Calculated properties

compound & symmetry & method & formation energy [eV per atom] \\
\hline
BiNbO4 & C2/c, #15 & r2SCAN & -2.29 \\